## BrCl (Cm)
r²SCAN+D3(BJ) results
volume: 32 Å³/atom

## Cu$_{4}$Zn$_{2}$Si$_{2}$Se$_{7}$S (Pm)
optB88-vdW results
remark: doubtful: it includes the strain energy of another functional's geometry
energy of mixing from Cu2ZnSiS4 and Cu2ZnSiSe4 in the Pmn21 structure: 0.698 meV/atom

## Mg$_{3}$ZnSe$_{4}$ (R$\bar{3}$m)
DFT-r2SCAN results
calculated smallest direct gap: 1.808 eV

## Sr$_{2}$AlBiO$_{6}$ (I4/m)
r²SCANh results
calculated smallest direct gap: 2.237 eV

## BaSr$_{2}$O$_{3}$ (Immm)
MS1 results
mean electron mass: 0.63 m_e

## Zn$_{4}$SSe$_{3}$ (P$\bar{4}$3m), at 2 GPa
DFT-r2SCAN results
lattice constant a: 5.544 Å
density: 5.170 g/cm³
mean distance to the nearest neighbour: 2.368 Å
shortest distance from S to its first shell of neighbours: 2.334 Å
longest distance from S to its first shell of neighbours: 2.334 Å
change in volume: -2.748 %

## Ta$_{3}$VC$_{2}$ (Pm)
PET-OMAD-S (machine-learned potential) results
bulk modulus: 228 GPa

## AgIn3P2Se2 (P-4m2)
MACE-MPA-0 (machine-learned potential) results
shear modulus (Hill average): 17.37 GPa
Young's modulus (Hill average): 46.77 GPa
elastic constant C11: 82.02 GPa
elastic constant C12: 27.26 GPa
elastic constant C13: 42.62 GPa
elastic constant C33: 66.92 GPa

## Sr$_{3}$PbO$_{4}$ (Amm2)
RPA@r²SCAN results
energy of formation: -2.6 eV/atom

## GeSi2C3 (Cm)
DFT-PBEsol results
volume: 11 Å³/atom

## AlGa$_{3}$TiO$_{8}$ (Cm)
DFT-r2SCAN results
hole mass (harmonic mean over directions): 3.025 m_e
highest zone-centre vibration of the computed cell: 815.7 cm⁻¹
energy of mixing from Ga4TiO8 and Al4TiO8 in the C2/m structure: 1.051 meV/atom

## MoN2 (P-6m2)
rVV10 results
volume: 10 Å³/atom

## Cd$_{5}$ZnSe$_{3}$Te$_{3}$ (P3m1)
DFT-HSE06 results
calculated band gap: 1.1 eV

## Mn$_{2}$FeSi (F$\bar{4}$3m)
DFT-r2SCAN results
remark: not the ground state; doubtful: the run may have ended in a false, metastable or unconverged electronic or spin state
net moment: 2.0 μB/atom

## α-NaAlO$_{2}$
DFT-r2SCAN results
lattice constant a: 2.863 Å
lattice constant c: 15.81 Å
density: 3.639 g/cm³
mean distance to the nearest neighbour: 2.030 Å
mean distance from Na to its 6 nearest neighbours: 2.325 Å
experimental value: a = 2.868, c = 15.88 Å (α-NaFeO2 type, high-pressure form, synthesised at 110 kbar and 900 C), density = 3.61 g/cm³ (α-NaFeO2 type, high-pressure form, synthesised at 110 kbar and 900 C)

## HfPt$_{2}$Se$_{5}$Te (P3m1), -1.6% biaxial strain in the (0001) plane
r²SCAN+D3(BJ) results
lowest optical phonon at the zone centre (negative if imaginary): 18.48 cm⁻¹

## MgSe$_{2}$ (Pnnm)
DFT-r2SCAN results
calculated band gap: 1.5 eV

## ZrGeO4 (Cmmm), -2.25% biaxial strain in the (010) plane
TPSS results
energy relative to the unstrained cell: 25.50 meV/atom
mean in-plane stress, positive in tension: -16.28 GPa

## Ta$_{2}$CrRu (P4/mmm)
BEEF-vdW results
calculated band gap: 0.0 eV

## BaAg$_{3}$In (I4mm)
DFT-PBEsol results
energy of formation: -0.2 eV/atom

## V9Ti2Re (Cmmm)
DFT-HSE06 results
calculated band gap: 0.0 eV

## Au$_{2}$CdI$_{4}$ (I$\bar{4}$2m)
DFT-PBEsol results
elastic Debye temperature: 98.81 K

## LaInF$_{6}$ (Fm$\bar{3}$m)
DFT-r2SCAN results
energy of formation: -3.6 eV/atom

## VGaF6 (R-3), +2.25% biaxial strain in the (0001) plane, other dimensions held
TM results
net moment: 0.2 μB/atom